{"compound": "antipolar Pbca-HfO2 with 6.25% of the host cations replaced by europium and 1.56% of the oxygen sites left vacant to compensate", "system": "stress-free, one quasi-random Hf30Eu2O63 cell", "method": "r²SCAN+rVV10", "average effective coordination number of Eu": 6.9, "d_mean(Eu), bond length [Å]": 2.325, "average effective coordination number of Hf": 6.7, "d_mean(Hf), bond length [Å]": 2.128, "average effective coordination number of O": 3.4, "d_mean(O), bond length [Å]": 2.133}